DFT results

- Al5As3Sb2 [R3m]: PBEsol elastic constant C13 33.73 GPa, elastic constant C33 124.3 GPa, elastic constant C44 30.03 GPa, Poisson's ratio (Hill average) 0.269, Vickers hardness (empirical estimate) 5.168 GPa, longitudinal speed of sound in a polycrystal 5.231 km/s